r2SCAN gives CdSnSiO₅ in C2/c a shortest Cd–neighbor distance in the first coordination shell of 2.136 angstrom and a maximum first-shell Cd–neighbour separation r_max of 2.472 angstrom. r2SCAN predicts that PbCdSn₂Se₄ in P2/m has a shortest Cd–neighbor distance in the first coordination shell of 2.925 angstrom and a maximum first-shell Cd–neighbour separation r_max of 2.926 angstrom.